oxygen interstitial in a-InGaZnO₄, at a site where it rests at charge 0 as a peroxide ion, with O bonded to In at 2.22 Å, and O bonded to Ga at 1.92 Å, Ga at 2.08 Å, In at 2.39 Å | HISS (remark: a learned potential made the glass; not checked against measurements, and a related check on crystals missed; a single hole may be bound too weakly; one site in one model; includes a lasting rearrangement of the glass) | effective U of the defect: -0.25 eV
gas-phase dissociative ionization e⁻ + AlH(NEtMe) → AlH + NEtMe⁺ (rearranged) + 2 e⁻ | ωB97M-V//ωB97X-D3(BJ) (remark: not checked against measurements) | thermochemical threshold Eth(0 K): 7.45 eV
the reaction CH2NH2* → CHNH2* + H* on Al/Sc-terminated Al3Sc(111) | optB88-vdW//rev-vdW-DF2 (remark: not checked against measurements) | reaction energy with each species adsorbed separately: -0.22 eV
aqueous equilibrium [Ce(H2O)9]⁴⁺ + C2H6O7P2²⁻ ⇌ [Ce(C2H6O7P2)(H2O)7]²⁺ + 2 H2O, ligand, in any protonation state: 1-hydroxyethane-1,1-diphosphonate | ωB97M-V/C-PCM//B3LYP-D4 with no outer waters (remark: the same calculation in ωB97M-V/SMD missed its lab check) | decadic logarithm of the complexation constant at 25 °C: 48.8